DFT results

CaLa2HfO6 (space group P-6m2)
functional: AM05
computed smallest direct gap: 0.580 eV

TiMoCo5Pt (space group #25)
functional: r²SCAN
formation energy: -0.09 eV per atom

La2PbI2 (space group #166), biaxial ε∥ = -0.5%, (001) plane
functional: r²SCAN+rVV10
hole mass (harmonic mean over directions): 0.626 m_e
energy relative to the unstrained cell: 0.421 meV/atom
mean in-plane stress, positive in tension: -0.225 GPa

MnCo2Mg3 (space group #123), constrained to the MnCo2Tl3 lattice
functional: r²SCAN
density of states within about 0.2 eV of the Fermi level: 0.415 states/eV per atom
spin polarisation near the Fermi level: -20.39 %
shear modulus (Hill average): 29.50 GPa
Young's modulus (Hill average): 69.06 GPa
elastic constant C11: 65.71 GPa
elastic constant C12: 36.64 GPa